Computed values

Formula & Symmetry & Case & Functional & Remark & Result \\
\hline
Fe$_{6}$Ge$_{6}$U & P6/mmm & - & GGA-PBEsol & - & average DOS within approximately ±0.4 eV of the Fermi level 1.281 states/eV per atom; spin polarisation near the Fermi level -9.74 %; G$_{H}$ 68.96 GPa; Young's modulus E in the Hill approximation 181.2 GPa; C$_{11}$ 264.0 GPa; C$_{12}$ 129.9 GPa \\
CdCoF$_{5}$ & Immm & in the ferromagnetic phase & GGA-PBEsol & - & average DOS within approximately ±0.4 eV of the Fermi level 0.551 states/eV per atom; spin polarisation near the Fermi level -69.15 %; highest spin magnetic moment among all atomic sites 2.828 Bohr magnetons \\
Se$_{8}$Te$_{2}$Zr$_{5}$ & P3m1 & (0001) in-plane biaxial strain of -3% & HSE06 hybrid DFT & - & average DOS within approximately ±0.4 eV of the Fermi level 0.162 states/eV per atom \\
Ni2GaSnAl & P21/m & - & HSE06 hybrid DFT & - & average DOS within approximately ±0.4 eV of the Fermi level 0.181 states/eV per atom \\
B$_{6}$Co$_{21}$Ga$_{2}$ & Fm$\bar{3}$m & - & r2SCAN meta-GGA & - & average DOS within approximately ±0.4 eV of the Fermi level 0.940 states/eV per atom; spin polarisation near the Fermi level -60.11 %; highest spin magnetic moment among all atomic sites 2.040 Bohr magnetons \\
TaHf7N4 & P3m1 & +1.6% biaxial strain in the (0001) plane & r2SCAN+rVV10+SOC & - & average DOS within approximately ±0.4 eV of the Fermi level 0.518 states/eV per atom \\
Pt2Ni3IrAl6 & Amm2 & - & WC & - & average DOS within approximately ±0.4 eV of the Fermi level 0.407 states/eV per atom \\
Co$_{2}$CuFeGe$_{8}$La$_{4}$ & Cm & - & r2SCAN+rVV10+SOC & - & average DOS within approximately ±0.4 eV of the Fermi level 0.511 states/eV per atom \\
Cu$_{4}$Ge$_{4}$Y$_{3}$ & Immm & +3% [001] uniaxial strain & MS-PBEl & doubtful: the average over energy may be far from the value at the Fermi level itself, and can even change the other way & average DOS within approximately ±0.4 eV of the Fermi level 0.223 states/eV per atom \\
Co$_{2}$Mn$_{2}$TiZr & Pc & - & DFT-LDA & doubtful: the cells may be in different spin or electronic states, so their differences needn't come from the stated change & average DOS within approximately ±0.4 eV of the Fermi level 1.355 states/eV per atom; spin polarisation near the Fermi level 0.80 %; highest spin magnetic moment among all atomic sites 0.232 Bohr magnetons \\
As$_{3}$Hf$_{8}$Ir$_{4}$P & Cm & - & GGA-PBEsol & - & average DOS within approximately ±0.4 eV of the Fermi level 0.604 states/eV per atom \\
ZrV2SnSe8 & P-3m1 & spins alternating (0001) planes & r2SCAN+D3(BJ) & - & average DOS within approximately ±0.4 eV of the Fermi level 0.431 states/eV per atom; highest spin magnetic moment among all atomic sites 1.501 Bohr magnetons; energy relative to the ferromagnetically initialized configuration -0.62 meV per V atom \\
C$_{12}$SiSn & R3m & - & GGA-PBEsol & - & average DOS within approximately ±0.4 eV of the Fermi level 0.099 states/eV per atom \\
IrNi$_{2}$PtSc$_{2}$ & C2/m & - & DFT-LDA & - & average DOS within approximately ±0.4 eV of the Fermi level 0.886 states/eV per atom \\
AlIn$_{5}$P$_{3}$Sb$_{3}$ & Amm2 & +0.8% [010] uniaxial strain & DFT-LDA & - & average DOS within approximately ±0.4 eV of the Fermi level 0.384 states/eV per atom \\
InGa6N4As3 & R3m & +1% biaxial strain in the (0001) plane, other dimensions held & r2SCAN meta-GGA & - & average DOS within approximately ±0.4 eV of the Fermi level 0.089 states/eV per atom; strain energy E$_{s}$ 2.438 meV/atom; average of the two in-plane principal stresses (tension taken as positive) 2.337 GPa \\